Simulation summary

Within PBEsol, Hf3Ge2 [P4/mbm, tetragonal] (uniaxially strained by +3.6% along [110], zero transverse strain) is found to have an average DOS within approximately ±0.2 eV of the Fermi level of 0.700 states/eV per atom, an E_strain of 17.74 meV/atom and a longitudinal stress in uniaxial tension (+) or compression (−) of 8.011 GPa.

WMo [Cmmm] (+2% biaxial strain in the (001) plane, other dimensions held) was studied in LDA (remark: doubtful: the k-mesh, or the interpolation on it, may be too coarse), where its average DOS within approximately ±0.2 eV of the Fermi level equals 0.557 states/eV per atom.